Computed values

Within r2SCAN+rVV10, 121Sb Mössbauer spectroscopy of Sb2S3 (P-1) is found to have a mean isomer shift against InSb of -4.16 mm/s.
Within r2SCAN+rVV10, 121Sb Mössbauer spectroscopy of Na3Sr3AlSb4 (P63mc) is found to have a mean isomer shift against InSb of 1.30 mm/s.
121Sb Mössbauer spectroscopy of Ca2NiRh4Sb3 (P-4m2) was studied in DFT (r2SCAN), where its mean isomer shift against InSb equals 2.00 mm/s.
121Sb Mössbauer spectroscopy of RhAuSb6 (C2/m) was studied in r2SCAN+rVV10, where its mean isomer shift against InSb equals -1.48 mm/s.
Within r2SCAN+rVV10, 121Sb Mössbauer spectroscopy of LaY4Sb5 (Immm) is found to have a mean isomer shift against InSb of 1.37 mm/s.
121Sb Mössbauer spectroscopy of BaPdAgSb2 (P4/nmm) was studied in r2SCAN+rVV10, where its mean isomer shift against InSb equals -0.23 mm/s.
Within DFT (r2SCAN), the 121Sb Mössbauer spectrum of Pd7Sb3 (C2/m) is found to have a mean isomer shift against InSb of 0.97 mm/s.
Within r2SCAN+rVV10, the 121Sb Mössbauer spectrum of Sb3AsTe6 (P21/m) is found to have a mean isomer shift against InSb of -5.84 mm/s.